First-principles data

amorphous InGaZnO4 of low density (5.24 g/cm³), O atom (bonded to 1 In, 1 Ga and 1 Zn at 1.78 to 2.31 Å), defect-free, quenched sample 4; r²SCAN with semicore states (remark: such values missed their lab check; a learned potential made the glass); ¹⁷O C_Q: 5.12 MHz
cleavage of iodine from surface-bound SiBr2I, with SiBr2 and I both staying adsorbed, on TaSi2(10-12) terminated by silicon; harmonic transition-state theory on rev-vdW-DF2 (remark: this method missed its lab check on barriers; the surface itself rearranges); log10 of the backward rate constant in site⁻¹ s⁻¹ at 300 °C and unit coverages: 8.9
trigonal Ta2N in P-31m, trigonal, Mo impurity, element-rich limits at μ_i = μ_i(pure element) or where a vacancy formation energy reaches zero, other compounds neglected; r2SCAN (remark: this method missed its lab check); equilibrium activation energy for diffusion by the Ta vacancy mechanism, relative to its most stable site (Ta-rich limit): 5.94 eV; N-rich equilibrium activation enthalpy of diffusion via V_Ta, with its most stable site as the zero of energy: 4.40 eV
gas-phase reaction Ti(NMe2)3(OSiH3) → Ti(NMe2)2(OSiH3) + NMe2; a collision-limit estimate on r²SCAN-D4//PBE0-D3(BJ) (remark: not checked against measurements); log10 of the upper-bound first-order rate constant (s⁻¹) in the high-pressure limit at 200 °C: -15.1; log10 of the upper-bound first-order rate constant (s⁻¹) in the high-pressure limit at 300 °C: -8.9; log10 of the upper-bound first-order rate constant (s⁻¹) in the high-pressure limit at 400 °C: -4.6
the product complex of the gas-phase ligand exchange IrF6 + SiH2Cl2 → IrClF5 + SiH2ClF, quartet; ωB97M-V//ωB97X-D3(BJ) (remark: not checked against measurements; strong spin-orbit coupling is left out); H(298 K) − ΣH(free reactants, 298 K): -85.6 kJ mol⁻¹
hydrogenated a-Si containing 10 atomic percent hydrogen (represented by H12Si108), one CO molecule, lowest-energy site in one cell, centered 2.5 Å from the nearest atom of the pristine glass, shortest contact O–H 2.53 Å; r²SCAN on r²SCAN+rVV10 geometries (remark: not checked against measurements; a learned potential made the glass; for the intact gas, which may also react with the glass); dissolution energy (referenced to the free gas, negative if favorable): 0.02 eV
an isolated pair of neutral Na and Ir atoms, lowest electronic state found, relative to the separate atoms; scalar-relativistic PBE0 (remark: not checked against measurements); pair interaction energy at an interatomic distance of 0.6 Å: 682.2 eV; pair interaction energy at an interatomic distance of 0.7 Å: 398.0 eV; pair interaction energy at an interatomic distance of 0.8 Å: 244.0 eV
an isolated pair of neutral Tc and Hf atoms, lowest electronic state found, spin-unrestricted; scalar-relativistic r²SCAN; ⟨S²⟩ at 0.35 Å: 0.76; ⟨S²⟩ at 0.4 Å: 3.76; ⟨S²⟩ at 0.45 Å: 0.75; ⟨S²⟩ at 0.5 Å: 0.75; ⟨S²⟩ at 0.6 Å: 0.75; ⟨S²⟩ at 0.7 Å: 0.76
tetragonal AlTiN2 in I41/amd, tetragonal, vacancy-mediated migration of Au, atomically ordered alloy, impurity substituting for nitrogen and paired with a vacant nitrogen site; optB86b-vdW on r²SCAN geometries (remark: the same calculation in r2SCAN missed its lab check); E_a for diffusion at constant c_v: 2.48 eV
the gas-phase dissociative ionization e⁻ + InMe2(CH2SiMe3) → InMe2⁺ + CH2SiMe3 + 2 e⁻; ωB97M-V//ωB97X-D3(BJ) (remark: not checked against measurements); thermodynamic threshold (T = 0 K): 8.63 eV
Si (Fd-3m) with Te on 0.781% of the Si sites (3.9×10²⁰ cm⁻³), periodic array of neutral dopants, at the undoped r2SCAN lattice, no spin-orbit coupling; TASK on r²SCAN geometries (remark: not checked against measurements); Ω_cell × rms electron–dopant matrix element M_kk′ for k and k′ 0.58 Å⁻¹ apart at 0.04 eV from the band edge: 55 eV Å³
an isolated pair of neutral Mg and Te atoms, lowest electronic state found, spin-unrestricted; scalar-relativistic r²SCAN; ⟨S²⟩ at 2 Å: 0.00; ⟨S²⟩ at 2.2 Å: 0.00; ⟨S²⟩ at 2.4 Å: 0.00
the reaction cod* → cyclo[CH2CH2CHCHCH2CHCHCH]* + H* on Si-terminated PtSi(011) (axes b < a < c), cod: 1,5-cyclooctadiene; harmonic transition-state theory on optB88-vdW//rev-vdW-DF2 (remark: the same calculation in rev-vdW-DF2 missed its lab check on barriers); log10 k_fwd (s⁻¹) at 200 °C: 0.8; log10 k_fwd (s⁻¹) at 300 °C: 2.8; log10 k_fwd (s⁻¹) at 400 °C: 4.2; log10 γ at 300 °C, γ = reaction probability per gas-surface collision: 0.0
tetragonal BaTiO3 in P4mm, B on Ba's site; HSE06 (remark: the perfect host is probably unstable at 0 K; the host's gap is unsure; this method missed its lab check); donor level (+1/0) above E_v: 3.34 eV; donor level (+1/0) below E_c: 0.03 eV
reaction CCHO* + O* → CCO* + OH* on the Ru(10-11) surface; optB88-vdW//rev-vdW-DF2 (remark: the same calculation in rev-vdW-DF2 missed its lab check); E_a relative to separately adsorbed reactants: 1.60 eV
clean (0001) facet of α-phase Al2O3, ordered monolayer of the sulfonic acid C8H18O3S (R-SO3H → RSO3* + H*, R = octyl, H* on a surface anion), 1-molecule cell, 2.56 molecules/nm²; optB88-vdW on rev-vdW-DF2 geometries (remark: not checked against measurements); per-molecule reaction energy ΔE_r (from the uncoated surface and gaseous reactant, ΔE_r < 0 favorable): -3.82 eV
reaction NiCp(NO)(g) + 4 SiH2I2(g) → NiSi2(s) + CpH(g) + 2 SiI4(g) + 7/2 H2(g) + NO(g); ωB97M-V with measured sublimation enthalpies and rev-vdW-DF2's formation energy of the solid (remark: this method missed its lab check); heat of reaction at 298 K (ΔH): -1.80 eV
Al(C2H5)Br2 adsorbed on Al-terminated Al3Ti(110); RPBE//rev-vdW-DF2 (remark: the same calculation in rev-vdW-DF2 missed its lab check; some starts fell apart, so it may be short-lived); chemisorption or physisorption energy (negative if bound): -0.92 eV; ΔE_form (ref. Al(s), HBr(g), CH4(g), H2(g)): -1.42 eV
dissociation of adsorbed SiBr2CH3 into SiBrCH3* and Br* on Si-terminated t-MoSi2(112) (tetragonal); harmonic transition-state theory on RPBE//rev-vdW-DF2; log10 k_fwd (s⁻¹) at 200 °C: 6.8; log10 k_fwd (s⁻¹) at 300 °C: 7.8; log10 k_fwd (s⁻¹) at 400 °C: 8.5; log10 of the backward rate constant in site⁻¹ s⁻¹ at 300 °C and unit coverages: 5.9
gas-phase reaction HfCl(OH)3 → Hf(OH)3 + Cl; a collision-limit estimate on ωB97M-V//PBE0-D3(BJ) (remark: not checked against measurements); log10 of the upper-bound first-order rate constant (s⁻¹) in the high-pressure limit at 200 °C: -40.9; log10 of the upper-bound first-order rate constant (s⁻¹) in the high-pressure limit at 300 °C: -31.0; log10 of the upper-bound first-order rate constant (s⁻¹) in the high-pressure limit at 400 °C: -24.0
lone W adatom on an In-doped W(110) surface (1/4 of top-layer sites substituted); r²SCAN+rVV10 (remark: not checked against measurements; the adatom is metastable, as it's lower once it enters or rearranges the surface; the added element's arrangement is assumed); lowest hopping diffusion barrier: 2.668 eV; E_exch, barrier for swapping with a top-layer atom: 2.592 eV
asymmetric 51.7° grain boundary (6 -8 5)/(2 0 -1) (Σ25) in fluorite CoSi2; LAK + Landauer transport (remark: the same calculation in r2SCAN missed its lab check on pure metals' clean boundaries; may depend on the cell's size); RA product: 2.17 fΩ m²; mean electron reflection probability for incidence from the (6 -8 5) grain: 64.1 %; mean electron reflection probability for incidence from the (2 0 -1) grain: 63.0 %; areal Landauer conductance: 0.2928 ×10¹⁵ S/m²
β-Si3N4(0001) with 6.0 NH2 and 6.0 NH per nm², after replacing 4.0 NH2 per nm² by Cl, 1.50 nm² cell; HSE06//r²SCAN+rVV10; modification-induced vacuum level shift, measured against the potential deep inside the slab: 1.60 eV
hexagonal GaN in P63mc, hexagonal, I1-type BSF on (0001), ε_xx = ε_yy = +2%, with x and y in the plane; r2SCAN; dilatation normal to the fault plane: 0.009 Å; electron potential energy discontinuity at the fault, positive if higher on the cation-face side: -0.124 eV